Computed values

the O-doped Σ7(111) twist grain boundary in fcc Cu (one solute atom per 1.16 nm²) was studied in r²SCAN (remark: not checked against measurements), where its free-surface segregation energy, ΔE_seg^FS, relative to interstitial solute in bulk Cu, for the lowest-energy site on either fracture surface (negative = segregation favored) equals -1.88 eV.